Formula & Symmetry & System & Theory & Remark & Result \\
\hline
rhombohedral Na$_{2}$OsCl$_{6}$ & R$\bar{3}$, No. 148 & -0.5% (0001) biaxial strain & optPBE-vdW & - & net magnetic moment 0.22 μB/atom \\
trigonal HgSiS & P3m1, No. 156 & - & rev-vdW-DF2 & - & volume 23.5 Å³/atom \\
monoclinic Ir$_{3}$PtPd$_{3}$Al & C2/c, No. 15 & same cell size and shape as Ni$_{3}$PtPd$_{3}$Al & PBEsol & - & density of states within about 0.4 eV of the Fermi level 0.872 states/eV per atom \\
Sr2Ag2PtO2Se2 & I4/mmm & - & PBEsol & - & formation energy -1.17 eV/atom \\
CN & Pnnm & - & r2SCAN & - & shear modulus (Hill average) 349.1 GPa; Young's modulus (Hill average) 791.6 GPa; Poisson's ratio (Hill average) 0.134; longitudinal speed of sound in a polycrystal 15.36 km/s; transverse speed of sound in a polycrystal 9.983 km/s \\
cubic Lu$_{3}$ScSb$_{4}$ & Pm$\bar{3}$m, No. 221 & - & r2SCAN+rVV10 & - & volume 27.2 Å³/atom \\
lithium thallium titanium fluoride (LiTlTiF6) & P312 & - & r2SCAN & - & hole mass (harmonic mean over directions) 1.309 m_e \\
SrSiF6 & R-3 & - & sX-LDA & - & calculated smallest direct gap 10.26 eV; median energy of the optical transitions 20.57 eV \\
monoclinic SnSi$_{4}$O$_{9}$ & C2, No. 5 & pressure: 3 GPa & r2SCAN0 & - & calculated smallest direct gap 5.370 eV \\
Fe2PtPd4Ni5 & Pm & - & EAM (force field) & - & shear modulus (Hill average) 48.23 GPa; Young's modulus (Hill average) 131.5 GPa; Poisson's ratio (Hill average) 0.364; longitudinal speed of sound in a polycrystal 4.490 km/s; transverse speed of sound in a polycrystal 2.079 km/s; elastic Debye temperature 298.6 K \\
Ba2Ag2ZnO2Se2 & I4/mmm & - & PBEsol & - & elastic constant C13 48.79 GPa; elastic constant C33 80.77 GPa; elastic constant C44 39.76 GPa; Poisson's ratio (Hill average) 0.284; longitudinal speed of sound in a polycrystal 4.094 km/s; transverse speed of sound in a polycrystal 2.249 km/s \\
hexagonal Zn$_{4}$GaAlO$_{7}$ & P6$_{3}$/mmc, No. 194 & - & r2SCAN & - & formation energy -2.05 eV/atom \\
tetragonal CeRuSbO & P4/nmm, No. 129 & - & r2SCAN+SOC & - & density of states within about 0.2 eV of the Fermi level 0.663 states/eV per atom; largest spin moment on one atom 0.761 μB; largest orbital moment on one atom, in size 0.229 μB \\
rhombohedral Ag$_{3}$NbS$_{3}$Se & R3m, No. 160 & - & PBEsol & - & lattice constant a 8.526 Å; lattice constant c 10.10 Å; density 4.634 g/cm³; mean distance to the nearest neighbour 2.407 Å \\
Co3Al & P4/mmm & - & r2SCAN & - & density of states within about 0.2 eV of the Fermi level 0.469 states/eV per atom; spin polarisation near the Fermi level -33.91 %; largest spin moment on one atom 2.115 μB \\
Sr2Ni2SnSi3 & Cm & -0.75% uniaxial strain along [100] & r2SCAN & - & longest distance from Sr to its first shell of neighbours 3.651 Å; mean transverse strain 0.170 % \\
rhombohedral ordered K$_{0.5}$Li$_{1.5}$S & R$\bar{3}$m, No. 166 & - & MACE-MPA-0 (machine-learned potential) & without LO-TO splitting & highest zone-center phonon frequency 432 cm-1 \\
cubic HfFe$_{2}$Al & Fm$\bar{3}$m, No. 225 & +2% [110] uniaxial strain & HISS & - & net magnetic moment 0.25 μB/atom \\
trigonal In$_{5}$GaSb$_{5}$As & P3m1, No. 156 & +1.5% (0001) biaxial strain & PET-OMAD-S+D3(BJ) (machine-learned potential) & - & volume 32.0 Å³/atom \\
monoclinic Pd$_{3}$Au$_{2}$In$_{2}$ & C2/m, No. 12 & - & PET-OMat-S (machine-learned potential) & - & volume 17.6 Å³/atom \\
orthorhombic Au$_{2}$SiSe$_{3}$ & Cmc2$_{1}$, No. 36 & - & SCAN & - & mean electron effective mass 0.38 m_e \\
Mg2Y2Rh4SnSi3 & C2/m & - & HSE06 & - & density of states within about 0.4 eV of the Fermi level 0.354 states/eV per atom \\
orthorhombic MgCdSn$_{2}$O$_{4}$ & Cmmm, No. 65 & - & PBEsol & - & volume 13.7 Å³/atom \\
PtPd3P & C2/m & - & r2SCAN & - & shortest distance from Pt to its first shell of neighbours 2.389 Å; longest distance from Pt to its first shell of neighbours 2.390 Å \\
orthorhombic ZrSeTe & I2$_{1}$2$_{1}$2$_{1}$, No. 24 & +1% [010] uniaxial strain & HSE06 & - & volume 39.0 Å³/atom \\
Cs2CeCl6 & P-3m1 & - & HSE06 & - & calculated band gap 3.39 eV \\
tetragonal Mg$_{4}$RuCu$_{3}$ & P4/mmm, No. 123 & - & PET-OMat-S (machine-learned potential) & without LO-TO splitting & highest zone-center phonon frequency 286 cm-1 \\
BaMgZn2 & R3m & -1% uniaxial strain along [0001] & PBEsol & - & density of states within about 0.2 eV of the Fermi level 0.746 states/eV per atom; mean Fermi velocity 3.847 10⁵ m/s; energy relative to the unstrained cell 0.332 meV/atom; uniaxial stress, positive in tension -0.406 GPa \\
hexagonal La$_{2}$NiCuGe$_{2}$ & P$\bar{6}$m2, No. 187 & +2% (0001) biaxial strain & MACE-MPA-0 (machine-learned potential) & - & energy relative to the unstrained cell 5.987 meV/atom; mean in-plane stress, positive in tension 2.104 GPa \\
rhombohedral Pb$_{3}$CdTe$_{4}$ & R$\bar{3}$m, No. 166 & +2.4% (0001) biaxial strain, out-of-plane dimension fixed & HSE12+SOC & - & calculated smallest direct gap 0.636 eV \\
monoclinic K$_{2}$Hf$_{2}$O$_{5}$ & C2/m, No. 12 & - & TPSS & - & formation energy -2.85 eV/atom \\
Sr2SeTe & P4/nmm & - & PBEsol & - & hole mass (harmonic mean over directions) 0.544 m_e \\